## RhAu8 (space group I4/mmm), (301) surface
r2SCAN+rVV10 results
work function: 5.33 eV

## ScTaGe (space group P4/nmm)
r2SCAN+rVV10 results
volume: 18.8 Å³ per atom

## cadmium disulfate (space group P2_1/c, #14)
DFT (r2SCAN) results
static permittivity that screens a point charge: 5.9

## La3BeInS7 (10-10) surface (space group P6_3, #173), slab: large
the study of adsorption in HSE06 (starting from r2SCAN's structures) results
adsorption energy of CO by HSE06: -0.31 eV

## CeMo2Si2C (001) surface (space group P4/mmm, #123)
DFT (r2SCAN) results
adsorption energy of O by r2SCAN: -1.80 eV
adsorption energy of N by r2SCAN: -0.65 eV
adsorption energy of N less that of O by r2SCAN: 1.149 eV

## LaIr5Si2 (space group Immm, #71)
DFT (r2SCAN) results
shear modulus: 89 GPa
Young's modulus: 237 GPa

## Mn2Co3Al (01-12) surface (space group P-3m1, #164)
DFT (r2SCAN) results
work function: 4.61 eV

## ZnGa2GeN4 (space group I-42m, #121), neutral N vacancy (VN)
DFT (r2SCAN) results
change of the net moment by a vacancy: 1 μB